First-principles data

ωB97M-V//ωB97X-D3(BJ) gives the gas-phase dissociation InMe2(NH3)⁻ (in loosely held pieces) → InMe2⁻ + NH3 (remark: not checked against measurements) a dissociation energy at 0 K of 0.18 eV.
r2SCAN predicts that F<sub>i</sub> in Ti (P6<sub>3</sub>/mmc) (energetically favored site, fluorine surrounded by 6 Ti, supplied by HF decomposition giving off H<sub>2</sub>) (remark: not checked against measurements) has a solution energy (without zero-point energy) of -1.15 eV and a solution energy (with zero-point energy) of -1.20 eV.
rev-vdW-DF2 gives Ru(Me-amd)(CO) adsorbed on Ru/Si-terminated CsCl-type RuSi(110) (Me-amd: N,N'-dimethylacetamidinate) (remark: this method missed its lab check) a formation energy (against Ru(s), CH4(g), NH3(g), H2O(g) and H2(g)) of 5.04 eV.
r²SCAN+rVV10 gives a single Sc atom on free-standing graphene with a divacancy whose rim is decorated with one H on each of its 4 atoms (remark: not checked against measurements; leaving the opening costs more) a barrier to pass through the sheet from where it lands of 0.74 eV and a barrier to pass through the sheet from its deepest site of 0.93 eV.
PBEsol predicts that wurtzite-type AlN with calcium substituted on 25% and hafnium on 25% of the cation sites (zero stress, single Al<sub>24</sub>Ca<sub>12</sub>Hf<sub>12</sub>N<sub>48</sub> SQS, monodomain state) (remark: not checked against measurements) has a piezoelectric constant e33 of 2.68 C/m², a piezoelectric constant e31 of -0.63 C/m², a piezoelectric constant e15 of -0.29 C/m² and a piezoelectric constant e31,f of a clamped film of -2.79 C/m².
r²SCAN+rVV10 predicts that one N2 molecule in organosilicate glass (SiCOH) with one methyl group to three Si (modelled as Si30C10O55H30) (at one cell's lowest site, centred 3.24 Å from the nearest atom of the undisturbed glass, closest contact N to H 2.99 Å, at rest) (remark: the glass is a bond-switching model) has a Bader charge of the molecule of 0.00 e, a bond length in the molecule of 1.112 Å, a largest displacement of an atom of the glass of 0.07 Å and a strain energy of the glass of 0.00 eV.
HSE06 on r²SCAN geometries predicts that an In atom (bonded to 6 O; 2.98 Å from the defect) at interstitial H (charge -1; as a hydroxyl; nearest metals Ga at 2.4 Å, Zn at 2.5 Å, Ga at 2.8 Å, Ga at 2.9 Å and In at 3.0 Å) in amorphous In-Ga-Zn oxide (In:Ga:Zn = 4:2:3) (remark: such values missed their lab check, which had only other elements; a learned potential made the glass; it may ionize in a larger cell; metals trap two of the electrons, and in HSE06 such forms are almost never as stable as charge +1; includes a lasting rearrangement of the glass) has a quadrupole coupling C_Q of ¹¹⁵In of -190 MHz.
r²SCAN with HSE06 band edges gives Mo<sub>Mg</sub> in sellaite (F<sub>2</sub>Mg) (remark: a charge may not be stable; a further charge may be stable) a lowest stable charge of -2 e.
rev-vdW-DF2 predicts that the reaction CH3C(O)CHCCHCH* + O* → CH3C(O)CHCCHC* + OH* on Ir(111) (remark: this method missed its lab check) has an activation barrier from the separately adsorbed reactants of 1.28 eV.
LDA predicts that wurtzite GaN doped with 8.33% Gd on the cation sites ((0001)-oriented film at +1% biaxial strain, single Ga<sub>44</sub>Gd<sub>4</sub>N<sub>48</sub> special quasirandom structure) (remark: not checked against measurements) has an electromechanical coupling kt² of 4.4 %.
DD-RSH-CAM predicts that Ti<sub>Mg</sub> in ordered Mg<sub>0.125</sub>Zn<sub>0.875</sub>Se (F-43m) (ordered phase of the alloy) has a distance from the Ti atom to its nearest neighbour, Se (charge +2) of 2.39 Å, a displacement of the Ti atom from the lattice site (charge +2) of 0.02 Å, a distance from the Ti atom to its nearest neighbour, Se (charge +1) of 2.48 Å, a displacement of the Ti atom from the lattice site (charge +1) of 0.02 Å, a distance from the Ti atom to its nearest neighbour, Se (charge 0) of 2.58 Å and a displacement of the Ti atom from the lattice site (charge 0) of 0.01 Å.
B2GP-PLYP-D3(BJ)//ωB97X-D3(BJ) predicts that the gas-phase ion-pair formation e⁻ + WOF4(OMe2) → WOF3(OMe2)⁺ + F⁻ + e⁻ (remark: not checked against measurements) has a thermochemical threshold energy at 0 K of 9.06 eV.